According to PBEsol, B32 lithium aluminide (remark: not checked against measurements) has a square of the Drude plasma energy, (ħω_p)² of 9.35 eV².

According to RPBE, MnP-type rhodium monosilicide (remark: not checked against measurements) has a ħ²ω_p² (Drude, E ∥ a) of 1.29 eV², a (ħω_p,b)² of 10.8 eV² and a (ħω_p,c)² of 4.99 eV².

According to r2SCAN, MoNi3 (Pmmn) (with the a axis shorter than b) (remark: not checked against measurements) has a ħ²ω_p² (Drude, E ∥ a) of 7.74 eV², a (ħω_p,b)² of 32.6 eV² and a (ħω_p,c)² of 5.84 eV².

According to PBEsol, Nb2B3 (Cmcm) (remark: not checked against measurements) has a ħ²ω_p² (Drude, E ∥ a) of 31.1 eV², a (ħω_p,b)² of 23.4 eV² and a (ħω_p,c)² of 40.5 eV².

According to r2SCAN, TiAl3-type TaPd$_3$ (remark: not checked against measurements) has a ħ²ω_p² (Drude, E ∥ a) of 23.0 eV² and a (ħω_p,c)² of 16.5 eV².

According to RPBE, hcp Mg (P63/mmc) (remark: not checked against measurements) has a ħ²ω_p² (Drude, E ∥ a) of 55.1 eV² and a (ħω_p,c)² of 64.6 eV².

At the r2SCAN+SOC level, rock-salt hafnium(III) nitride (Fm$\bar{3}$m) (remark: not checked against measurements) shows a square of the Drude plasma energy, (ħω_p)² of 84.5 eV².

At the r2SCAN+SOC level, SrPd5 (P6/mmm) (remark: not checked against measurements) shows a ħ²ω_p² (Drude, E ∥ a) of 17.3 eV² and a (ħω_p,c)² of 28.0 eV².

At the r2SCAN level, L12 lanthanum tristannide (Pm$\bar{3}$m) (remark: not checked against measurements; the lattice has imaginary phonons at 295 K in one or more functionals) shows a square of the Drude plasma energy, (ħω_p)² of 52.1 eV².

According to r2SCAN, L12 Al$_3$Lu (remark: not checked against measurements) has a square of the Drude plasma energy, (ħω_p)² of 38.6 eV².

At the PBEsol level, LiCu2Si (Fm-3m) (remark: not checked against measurements) shows a square of the Drude plasma energy, (ħω_p)² of 59.2 eV².

According to r2SCAN+SOC, tetragonal Nb$_3$Be$_2$ (P4/mbm) (remark: not checked against measurements) has a ħ²ω_p² (Drude, E ∥ a) of 15.8 eV² and a (ħω_p,c)² of 27.2 eV².